{"formula": "6-atom Mg cluster on bare β-Mo2N(001)", "case": "most stable structure located, not reacted with the substrate", "xc": "PBEsol", "remark": "the same calculation in r2SCAN+rVV10 missed its lab check; a larger cell may hold a lower, longer shape", "energy gain per atom on clustering of isolated adatoms (positive if clustering is favorable) [eV]": 0.32, "detachment energy of one atom to an isolated adatom [eV]": 0.38, "formation energy per atom relative to the bulk metal [eV]": -0.45, "average binding energy per atom of the supported cluster, free-atom reference (positive = bound) [eV]": 2.17, "fragmentation energy into adsorbed clusters of 4 and 2 atoms [eV]": 0.51, "fragmentation energy into adsorbed clusters of 3 and 3 atoms [eV]": 0.64}
{"formula": "α-cristobalite SiO2(101) with 4.9 single silanols per nm²", "case": "band of the O-H stretch of weakly hydrogen-bonded OH bonded to Si (the lower in wavenumber of 2 such; 2 modes per cell) at the reacting site before the step O-H* + HfCl4 → O-HfCl3* + HCl, 1.6 nm² cell", "xc": "r²SCAN+rVV10", "remark": "such values missed their lab check in r2SCAN+rVV10", "intensity-weighted band centre (harmonic) [cm⁻¹]": 3696, "harmonic frequency of the deuterated isotopologue (D replacing H) [cm⁻¹]": 2692}
{"formula": "O vacancy near the o-HfO2(100)/a-SiO2 interface", "case": "1.8 Å on the HfO2 (orthorhombic) side of interface 1, site bonded to 3 hafnium atoms", "xc": "TASK", "remark": "one site in one model; the same calculation in HSE06 missed its lab check", "Hubbard U of the defect level, U_eff, with q = 0 as the middle charge state [eV]": 1.03, "Hubbard U of the defect level, U_eff, with q = -1 as the middle charge state [eV]": -0.34}
{"formula": "added Mo atom in a-MgAl2O4", "case": "charge state +2, E_F at midgap, averaged over the lowest-energy site of each cell", "xc": "DD-PBE0 on r²SCAN geometries", "remark": "not checked against measurements; a learned potential made the glass", "solution energy relative to an isolated Mo atom [eV]": -3.00}